First-principles data

DFT-LDA gives Nb2CoGa8 in P4/mmm a mean atomic volume of 14.8 A^3/atom.
DFT (PBEsol) gives CeThPoO6 in Imm2 a mean atomic volume of 13.6 A^3/atom.